PBEsol predicts that the (110) surface of Ge2N2O in Cmc21 (19.7 Å film) has a ⟨dNN⟩ of 1.798 Å, a geometric slab thickness excluding atomic radii of 18.17 Å and a minimum interatomic distance of 1.746 Å.

HSE06+D3(BJ) gives the (100) surface of θ-Al2O3 in C2/m (5.8 Å film) a calculated band gap of 5.9 eV. Measurements on bulk Al2O3 (θ, C2/m) find a band gap of 7.4 eV.

PBE gives an atomically thin sheet of hexagonal gallium telluride in P63/mmc (1L nanosheet) (remark: doubtful: it includes the strain energy of another functional's geometry) an E_form of -0.4 eV/atom.

PBEsol predicts that a beta-strontium disilicide(110) slab in I41/amd (film 14.0 angstroms in thickness) has a workfunction of 3.4 eV.